First-principles data

| formula | system | method | remark | quadrupole coupling C_Q of ¹¹⁵In [MHz] |
|---|---|---|---|---|
| amorphous InGaZnO4 | In atom (bonded to 5 O; 2.10 Å from the defect) at an O vacancy (charge +2; the missing O was bonded to 1 In, 1 Ga and 1 Zn; nearest metals In at 2.1 Å, Zn at 2.2 Å, Ga at 2.4 Å, Zn at 2.9 Å and Zn at 3.0 Å) | HSE06 on r2SCAN geometries | such values missed their lab check, which had only other elements; a learned potential made the glass | -230 |